DFT results

## WCl5 on the bare (0001) facet of hexagonal La2O3, coverage 0.83 per nm², intact
HSE06-D3//r2SCAN+rVV10 results
remark: not checked against measurements
adsorption energy, negative when adsorption is favourable: -4.24 eV

## SiMe2(NMe2)2 adsorbed on bare monoclinic HfO2(001), coverage 0.95 per nm², intact
r2SCAN+rVV10 in VASP results
remark: not checked against measurements; the surface is metastable, as it has a lower form; a bond of the surface opens
adsorption energy, negative when adsorption is favourable: -2.13 eV

## HBr adsorbed on fluorinated rutile GeO2(110) with 5.6 terminal and 5.6 bridging F per nm², coverage 0.93 per nm², intact
rev-vdW-DF2//r2SCAN+rVV10 results
remark: not checked against measurements; depends on the slab's thickness
adsorption energy, negative when adsorption is favourable: -0.24 eV

## BH3 on the (321) surface of molybdenum precovered with 16.2 boron atoms per nm², 1.11 nm² cell
r2SCAN+rVV10//rev-vdW-DF2 results
remark: the same calculation in rev-vdW-DF2 missed its lab check on clean surfaces; the search may have missed a lower arrangement of the layer
surface binding energy of the adsorbate, E_b (negative if bound): -2.85 eV
adsorption energy relative to that on the clean surface (positive = destabilized): 0.27 eV

## MeOH adsorbed on hydroxylated α-Al2O3(0001), with 5.1 terminal OH and 5.1 bridging OH per nm², coverage 0.73 per nm², intact
rev-vdW-DF2//r2SCAN+rVV10 results
remark: not checked against measurements; a bond of the surface opens
adsorption energy, negative when adsorption is favourable: -0.98 eV

## nitrogen adatom on germanium (111) whose top-layer atoms each carry one chlorine atom, coverage 0.80 per nm²
ωB97M-V//r2SCAN+rVV10 results
remark: not checked against measurements; a bond of the surface opens
adsorption energy, negative when adsorption is favourable: -2.56 eV
adsorption energy relative to ½ N2: 2.45 eV

## NO adsorbed on bare wurtzite ZnO(10-10), coverage 0.75 per nm², intact
RPBE-D3//r2SCAN+rVV10 results
remark: not checked against measurements
adsorption energy, negative when adsorption is favourable: -0.49 eV

## HNMe2 adsorbed on fluorinated bixbyite Y2O3(111), with 9.3 F per nm², coverage 0.52 per nm², intact
rev-vdW-DF2//r2SCAN+rVV10 results
remark: not checked against measurements; one of several forms of this termination
adsorption energy, negative when adsorption is favourable: -1.04 eV

## atomic I on PF3-precovered Ru(0001) (2.9 PF3/nm²), 1.02 nm² cell
RPBE//rev-vdW-DF2 results
remark: the same calculation in rev-vdW-DF2 missed its lab check on clean surfaces
surface binding energy of the adsorbate, E_b (negative if bound): -2.86 eV
adsorption energy relative to that on the clean surface (positive = destabilized): 0.11 eV

## N2H4 on the (211) surface of rhodium precovered with 5.6 chlorine atoms per nm², 1.07 nm² cell
RPBE//rev-vdW-DF2 results
remark: the same calculation in rev-vdW-DF2 missed its lab check on clean surfaces
surface binding energy of the adsorbate, E_b (negative if bound): -1.00 eV
adsorption energy relative to that on the clean surface (positive = destabilized): -0.07 eV

## SiH4 adsorbed on Si/Ti-terminated C54-TiSi2(131) (axes a < b < c)
r2SCAN+rVV10//rev-vdW-DF2 results
remark: the same calculation in rev-vdW-DF2 missed its lab check; some starts fell apart, so it may be short-lived
surface binding energy of the adsorbate, E_b (negative if bound): -1.18 eV

## WCl5 adsorbed on Si0.5Ge0.5(100), with OH on each dimer's Si and H on its Ge, on alternate sides of the row, coverage 0.82 per nm², intact
HSE06-D3//r2SCAN+rVV10 results
remark: not checked against measurements; the gap nearly closes, so it's sensitive to the cell and method; one random arrangement of the alloy
adsorption energy, negative when adsorption is favourable: -1.51 eV

## AsH3 on clean AlN(10-10), coverage 1.08 per nm², intact
r2SCAN+rVV10 results
remark: not checked against measurements; at best metastable, as a reacted form is lower in r2SCAN+rVV10
adsorption energy, negative when adsorption is favourable: -0.95 eV

## CH3CH(CH3)NC(CH3)NC(CH3)CH3 on Al/Cu-terminated θ-CuAl2(101)
optB88-vdW//rev-vdW-DF2 results
remark: the same calculation in rev-vdW-DF2 missed its lab check
surface binding energy of the adsorbate, E_b (negative if bound): -2.37 eV
ΔE_f (vs. CH4(g), NH3(g), H2(g)): 5.41 eV

## AlH2Cl adsorbed on Al/Cu-terminated η2-CuAl(001) (axes b < c < a)
optB88-vdW//rev-vdW-DF2 results
remark: the same calculation in rev-vdW-DF2 missed its lab check
surface binding energy of the adsorbate, E_b (negative if bound): -2.12 eV
formation energy relative to Al(s), HCl(g) and H2(g): -2.51 eV

## CH2CNH adsorbed on Al/Ru-terminated RuAl(110)
RPBE//rev-vdW-DF2 results
remark: the same calculation in rev-vdW-DF2 missed its lab check
surface binding energy of the adsorbate, E_b (negative if bound): -1.58 eV
ΔE_f (vs. CH4(g), NH3(g), H2(g)): 2.85 eV